Simulation summary

CsAuC2 (space group P4/mmm, No. 123) was studied in PBEsol+D3(BJ), where its E_f equals 0.36 eV per atom.
Within LDA, V3CN2 (space group Ima2, No. 46) (on the lattice of Ta3CN2) is found to have a DOS within ~0.4 eV of E_F of 0.463 states/eV per atom.
Within PBEsol, LuSc2AlN4 (space group R3m, No. 160) is found to have an E_f of -1.77 eV per atom.
SnPb3S3Se (space group R3m, No. 160) was studied in PBEsol, where its lowest q = 0 optical phonon frequency ν_opt (minus sign if imaginary) equals 35.88 cm^-1.
ordered Ga0.25Al0.75As0.5Sb0.5 (space group P3m1, No. 156) (+1.12% shear strain between [0001] and [11-20]) was studied in PBEsol, where its ΔE vs. the undeformed cell equals 0.258 meV/atom and its shear stress component equals 0.287 GPa.
IrB (space group P63/mmc, No. 194) was studied in PBEsol+SOC, where its mean atomic volume equals 10.3 A^3/atom.
Within PBEsol, TaAgCo4 (space group F-43m) is found to have a DOS within ~0.2 eV of E_F of 1.398 states/eV per atom, a spin polarization near E_F of -55.65 %, a Hill shear modulus of 101.1 GPa, a Young's modulus (Voigt–Reuss–Hill average) of 263.5 GPa, an elastic tensor component C11 of 345.3 GPa and an elastic tensor component C12 of 162.1 GPa.
Within MACE-MPA-0+D3(BJ) (machine-learned potential), Y2O2IBr (space group C2/m) is found to have an E_f of -3.09 eV per atom.
AsF4 (space group P1, No. 1) (at 6 GPa) was studied in MACE-MPA-0+D3(BJ) (machine-learned potential), where its lowest q = 0 optical phonon frequency ν_opt (minus sign if imaginary) equals 66.86 cm^-1.
ScTiNbAu (space group P4mm, No. 99) was studied in r2SCAN, where its mean atomic volume equals 18.3 A^3/atom.
Within rVV10, Hf3SSe2Te3 (space group P3m1) (-1.5% biaxial strain in the (0001) plane) (remark: without LO-TO splitting) is found to have an ω_max(Γ) of 277 cm^-1.
Within SevenNet-0 (machine-learned potential), HfIn2Al (space group I-4m2) is found to have an elastic tensor component C11 of 96.15 GPa, an elastic tensor component C12 of 101.4 GPa, an elastic tensor component C13 of 57.06 GPa, an elastic tensor component C33 of 125.4 GPa and an elastic tensor component C44 of 14.67 GPa.